DFT results

r2SCAN + T-matrix and Boltzmann transport run on 4H-SiC [P63mc], Na on C's site, 4H polytype, hexagonal (h) C site, charge +3, Na relaxed off the site, like an interstitial beside a vacancy, no free-carrier scattering, averaged over directions (remark: this method missed its lab check on dopants that give free carriers; the defect's scattering is probably a little low; rough, as it's largely extrapolated to long waves) finished: κ_ph (T = 300 K, n_def = 1 × 10²¹ cm⁻³) = 48.1 W/(m·K)